DFT results

DFT (r2SCAN) run on Bi at the bcc Mo Σ11 (332)[1-10] symmetric tilt boundary, substituting on the most compressed Mo site, one solute atom per 0.93 nm² (remark: this method missed its lab check) finished: segregation energy from a substitutional site in bulk Mo (negative if bound) = 0.15 eV
RPBE run on Ni segregant at the N-terminated Mo(110)/TiN(111) coincidence interface, one solute atom per 0.98 nm², matched at 14:13 surface cells, rotated by 0.8°, TiN strained by 0.2% and -2.7% (remark: not checked against measurements; an idealized interface, with no sites tried inside the TiN) finished: segregation energy from a substitutional site in bulk Mo (negative if bound) (most stable site) = -0.52 eV